DFT results

Q: What does r²SCAN give for RhZr2Mg [P4mm, No. 99]?
A: The absorption of a small sphere in water (400 to 700 nm) is 15 μm²/μm³ and the absorption of a small sphere in water (700 to 1350 nm) is 3.9 μm²/μm³.

Q: What does r²SCAN give for GaIr4Sc5 [P4/mmm, No. 123]?
A: The absorption of a small sphere in water (400 to 700 nm) is 20 μm²/μm³ and the absorption of a small sphere in water (700 to 1350 nm) is 4.2 μm²/μm³.

Q: What does r²SCAN give for LaNiIrAs2 [P4/nmm]?
A: The absorption of a small sphere in water (400 to 700 nm) is 17 μm²/μm³ and the absorption of a small sphere in water (700 to 1350 nm) is 8.6 μm²/μm³.

Q: What does r²SCAN give for Rh5ScCa2B2 [P4/mbm, No. 127]?
A: The absorption of a small sphere in water (400 to 700 nm) is 20 μm²/μm³ and the absorption of a small sphere in water (700 to 1350 nm) is 7.5 μm²/μm³.

Task: estimate the r²SCAN result for Pt2Rh9Ru [P4/mmm, No. 123].
Answer: absorption of a small sphere in water (400 to 700 nm) 6.6 μm²/μm³ and absorption of a small sphere in water (700 to 1350 nm) 1.4 μm²/μm³

Task: estimate the r²SCAN result for HfFeNi4 [F-43m].
Answer: absorption of a small sphere in water (400 to 700 nm) 15 μm²/μm³ and absorption of a small sphere in water (700 to 1350 nm) 2.9 μm²/μm³

Task: estimate the r²SCAN result for La6AlSi2 [Immm].
Answer: absorption of a small sphere in water (400 to 700 nm) 18 μm²/μm³ and absorption of a small sphere in water (700 to 1350 nm) 4.7 μm²/μm³

Q: What does r²SCAN give for Ir2DyB2 [Fddd, No. 70]?
A: The absorption of a small sphere in water (400 to 700 nm) is 12 μm²/μm³ and the absorption of a small sphere in water (700 to 1350 nm) is 11 μm²/μm³.